First-principles data

Task: estimate the a mean-field microkinetic model on optB88-vdW//rev-vdW-DF2 (worse than guessing on published processes) result for thermal ALD of Ir on Ir(111) from Ir(acac)3, then (CH3)2NNH2 (doses: 10 Pa for 2 s then 100 Pa for 10 s, with 5 s purges, acac: acetylacetonate) (remark: this model missed its lab check; the model has no sink for the precursor's carbon, so any that stays limits growth; no growth of Ir, with solid C favoured; that may be false, as this functional puts deposition too far uphill).
Answer: net GPC (Ir, 100 °C) 0.00 atoms/nm² and net GPC (Ir, 200 °C) 0.00 atoms/nm²

Q: What does a mean-field microkinetic model on r2SCAN+rVV10//rev-vdW-DF2 (worse than guessing on published processes) give for the CpIr(C2H4)2/Si2H6 thermal ALD process for IrSi on Si-terminated IrSi(011) (b < a < c) (doses: 10 Pa for 2 s then 100 Pa for 10 s, with 5 s purges) (remark: this model missed its lab check; growth from the precursor alone may be false; the model has no sink for the precursor's carbon, so any that stays limits growth; self-limited growth, off the film's composition, with solid SiC favoured)?
A: The net GPC (Ir, 400 °C) is 1.2 atoms/nm² and the net GPC (Si, 400 °C) is 2.0 atoms/nm².